Simulation summary

Within DFT-r2SCAN, Mn (manganese metal) (Fm-3m) (at p = 10 GPa) is found to have an average DOS within approximately ±0.2 eV of the Fermi level of 1.267 states/eV per atom and an average electron speed at the Fermi level of 4.438 10⁵ m/s. Within HSE06+D3, C4H8CuN2O4 (P2_1/c) (at p = 2 GPa) is found to have a distance from nitrogen to the furthest atom in its first coordination sphere of 1.020 Å and a (V − V0)/V0 of -6.986 %. Zr5Sb4 (P6_3/mcm) (biaxially strained by -2% in the (11-20) plane) was studied in DFT-PBEsol, where its average DOS within approximately ±0.4 eV of the Fermi level equals 0.579 states/eV per atom and its avg. in-plane stress (+ = tension) equals -4.415 GPa. Within DFT-PBEsol, RaPdCl6 (R-3m) (remark: doubtful) is found to have a mean high-frequency relative permittivity of 6.273 and a mean long-wavelength refractive index of 2.505. Within r²SCAN+D3(BJ), C6H16ClIN2Zn (C2/c) (at p = 1 GPa) is found to have an a-axis length of 22.16 Å, a b-axis lattice constant of 7.027 Å, a c of 14.52 Å, a mass per unit volume of 2.160 g/cm^3, an average nearest-neighbor distance ⟨dNN⟩ of 1.249 Å and a shortest Zn nearest-neighbour distance of 2.075 Å. RuNiCu (Imm2) (at p = 5 GPa) was studied in DFT-r2SCAN, where its a-axis length equals 2.514 Å, its b-axis lattice constant equals 3.607 Å, its c equals 7.748 Å, its mass per unit volume equals 10.55 g/cm^3, its average nearest-neighbor distance ⟨dNN⟩ equals 2.514 Å and its shortest Ni nearest-neighbour distance equals 2.514 Å. Within DFT-PBEsol, Ni6CuAgIn4 (I4/mmm) is found to have an average DOS within approximately ±0.4 eV of the Fermi level of 0.554 states/eV per atom. Hf4Fe3Rh (P4/mmm) was studied in DFT-PBEsol (remark: without LO-TO splitting), where its top zone-centre optical mode equals 228 cm⁻¹. Within PET-OMat-S (machine-learned potential), ScNbCoSi2 (C2/m) is found to have an incompressibility of 158 GPa. NbCoCu4 (F-43m) (biaxially strained by -1.5% in the (001) plane) was studied in DFT-r2SCAN, where its mass per unit volume equals 9.322 g/cm^3, its average nearest-neighbor distance ⟨dNN⟩ equals 2.440 Å, its shortest Nb nearest-neighbour distance equals 2.727 Å, its distance from niobium to the furthest atom in its first coordination sphere equals 2.864 Å and its εzz (z normal to the (001) plane) equals 1.308 %. Within PET-OMat-S (machine-learned potential), Sr2Ni4Mg3Zn3 (P2/m) is found to have an incompressibility of 60 GPa. A sheet of Sn2ZrS6 was studied in DFT-r2SCAN, where its electron affinity χ equals 5.66 eV.